| formula | space group | case | method | remark | result |
|---|---|---|---|---|---|
| RbIrSe2 | P-3m1 | - | PET-OMat-S (machine-learned potential) | - | single-crystal elastic constant C44 23.55 GPa; νH 0.260; polycrystalline longitudinal sound velocity 3.631 km/s; aggregate shear-wave velocity VS 2.067 km/s; elastic Debye temperature θD 233.7 K |
| CdS2SeZn2 | Imm2 | - | r2SCAN | - | lowest Γ-point phonon frequency excluding acoustic modes (imaginary reported as negative) 56.50 cm-1; ⟨ε∞⟩ 5.835; orientationally averaged refractive index in the long-wavelength limit 2.416 |
| As4La2Ni3Pd | C222 | - | PBEsol+DMFT | - | maximum dynamically screened moment of a d shell in the paramagnetic state 0.058 Bohr magnetons; maximum instantaneous local moment of a d shell 0.977 Bohr magnetons; mass enhancement m*/m 1.186 |
| GaInLi2S4 | I-4 | - | PBEsol | - | directionally averaged hole effective mass (harmonic mean) 0.639 m₀; Hill shear modulus 18.66 GPa; E_VRH 48.89 GPa; single-crystal elastic constant C11 56.84 GPa; single-crystal elastic constant C12 30.81 GPa |
| Rb2NaAgTiSe4 | C222 | - | r2SCAN | without LO-TO splitting | top zone-centre optical mode 332 cm-1 |
| Ag2BaSSeSiTe2 | Cm | - | r2SCAN | - | mass per unit volume 5.442 g/cm³; average nearest-neighbor distance 2.553 Å; cell parameter a 8.550 Å; b-axis lattice constant 10.69 Å; c-axis lattice parameter 6.538 Å; lattice parameter β (conventional cell) 130.3 deg |
| CrMo3Ru2 | R-3m | -1.2% (11-20) biaxial strain | PBEsol+DMFT | - | maximum dynamically screened moment of a d shell in the paramagnetic state 0.199 Bohr magnetons; maximum instantaneous local moment of a d shell 1.920 Bohr magnetons; mass enhancement m*/m 1.199 |
| O | Cmcm | - | vdW-DF3-opt1 | - | average volume per atom 11.1 Å3/atom |
| LuO4Sb | I4_1/a | - | optB86b-vdW | - | effective mass of electrons 0.34 m₀ |
| AgInMnSe3 | P1 | - | PBEsol | - | aggregate shear-wave velocity VS 1.545 km/s; elastic Debye temperature θD 175.7 K |
| As2BaMg2O8 | R-3 | at p = 3 GPa | r2SCAN | - | total (electronic + ionic) dielectric constant 8.7 |
| Mg4N6NbTa | Cm | +2.4% (100) biaxial strain | HSE06 | - | calculated direct gap Eg,dir 3.997 eV |
| Al2C3Ta | P-3m1 | - | HSE06 | without LO-TO splitting | top zone-centre optical mode 706 cm-1 |
| MoPt | Pmma | +1% uniaxial strain along [001] | MEAM (force field) | - | energy relative to the unstrained structure 1.138 meV atom⁻¹; axial stress under uniaxial loading (tensile positive) 2.393 GPa |
| HfRuBr6 | P-31m | - | rVV10 | - | single-crystal elastic constant C44 6.57 GPa; max. Γ phonon freq. (computed cell) 234.3 cm-1; νH 0.272 |
| N2SSc3 | Immm | - | PET-OMAD-S (machine-learned potential) | - | lowest Γ-point phonon frequency excluding acoustic modes (imaginary reported as negative) 141.4 cm-1 |